First-principles data

an As dangling bond (backed by one Al, one Ga and one In) with added F near the interface of Al2O3 on As-terminated In0.5Ga0.5As(001), 0.8 Å into the In0.5Ga0.5As from interface 2, the lower As-terminated (001) face of In0.5Ga0.5As against Al2O3 by hybrid DFT (HSE06) (remark: one site in one model; shallow levels aren't counted; a lower structure may be missing; the passivant doesn't stay bonded at the defect; the defect moves or rebonds away from this site) -> stable defect charge at EF − EV = 0, with EV that of In0.5Ga0.5As -1 e, stable charge state at the CBM of In0.5Ga0.5As -2 e